DFT results

SrNi2P2 [I4/mmm] by r²SCAN => enthalpy of formation -0.87 eV/atom
Rb2C6H [R-3m] by GGA-PBE => enthalpy of formation -0.04 eV/atom
ZrTiSe2S4 [Pm] by r2SCAN+rVV10 => enthalpy of formation -1.22 eV/atom
SrGa2Ge2 [I4/mmm] by r2SCAN+rVV10 => enthalpy of formation -0.32 eV/atom
Nd2Ti2O7 [P-1], no spin by r²SCAN => enthalpy of formation -3.58 eV/atom
Zr3Be2C4 [R-3m] by r2SCAN+rVV10 => enthalpy of formation -0.74 eV/atom
Li5Hg2Bi [P4/mmm] by r2SCAN+rVV10 => enthalpy of formation -0.43 eV/atom
K2Al2Sb2O7 [P-3m1] by r²SCAN => enthalpy of formation -2.34 eV/atom
RbLi6Te [P4/mmm] by GGA-PBEsol => enthalpy of formation -0.22 eV/atom
Cu2Ga2Se3S [C2] by r2SCAN+rVV10 => enthalpy of formation -0.59 eV/atom
Na3In5Si8O24 [C2] by r2SCAN+rVV10 => enthalpy of formation -2.60 eV/atom
Li5CuI6 [P31m] by r2SCAN+D4 => enthalpy of formation -1.15 eV/atom
Ba2Sr2PdO5 [Immm] by r²SCAN => enthalpy of formation -2.46 eV/atom
KNaCdO2 [C2/c] by r²SCAN => enthalpy of formation -1.32 eV/atom
Ho3O4Cl [R-3m] by r2SCAN+D4 => enthalpy of formation -3.79 eV/atom
MgRu6P4 [P-6m2] by r2SCAN+rVV10 => enthalpy of formation -0.61 eV/atom
LiCuTe [P4/nmm] by r2SCAN+rVV10 => enthalpy of formation -0.58 eV/atom
AcNiSi3 [I4mm] by GGA-PBEsol => enthalpy of formation -0.67 eV/atom
Re3Be2Al [P4/mmm] by r²SCAN => enthalpy of formation 0.08 eV/atom
Hg2Si2O5 [C2] by r²SCAN => enthalpy of formation -2.08 eV/atom
AlOI (aluminum oxyiodide) [Pca2_1] by r2SCAN+rVV10 => enthalpy of formation -2.12 eV/atom
Zr2CBi [P63/mmc] by r²SCAN => enthalpy of formation -0.76 eV/atom
Na2HgSe2 [Ibam] by r2SCAN+rVV10 => enthalpy of formation -0.84 eV/atom
La2Rh3 [Cmce] by r²SCAN => enthalpy of formation -0.68 eV/atom